First-principles data

HISS predicts that phosphorus in place of silicon close to where SiO<sub>2</sub> meets the polar surfaces of the 4H polytype of SiC (interface 1 (SiO<sub>2</sub> on the silicon face, (0001), of 4H-SiC), 0.8 Å into the 4H-SiC) (remark: one site in one model; a metastable level in HSE06; the same calculation in HSE06 missed its lab check) has a +1/0 CTL referenced to the 4H-SiC VBM of 3.55 eV and a 0/-1 CTL referenced to the 4H-SiC VBM of 2.92 eV.

r2SCAN predicts that a near-interfacial C_i defect in the Al<sub>2</sub>O<sub>3</sub>-on-4H-SiC(0001) structure (3.1 Å into the amorphous Al<sub>2</sub>O<sub>3</sub> from interface 1, the Si face, (0001), of 4H-SiC against Al<sub>2</sub>O<sub>3</sub>, bonded to 1 Al + 2 O at charge +2, bonded to 4 Al at charge -4) (remark: one site in one model; a metastable level in HSE06; its depth differs with its charge; the same calculation in HSE06 missed its lab check) has a +2/+1 CTL referenced to the 4H-SiC VBM of 0.57 eV and a +1/0 CTL referenced to the 4H-SiC VBM of 0.52 eV.